Computed values

formula	case	method	remark	Bader charge on the attacked Nb atom [e]	Bader effective charge of the departing O atom [e]
a-Nb2O5	reaction Nb-O + HBr → Nb-Br + H-O of one molecule with one Nb-O bond, Nb–O bond length 3.39 Å (one bond, chosen for a low-energy TS), attacked Nb 5-fold coordinated by O, leaving O 2-fold coordinated by Nb, bond angles 113° and 134° relative to the reacting bond, structure without the molecule, before it comes	r2SCAN+rVV10	a learned potential made the glass	2.77	-1.08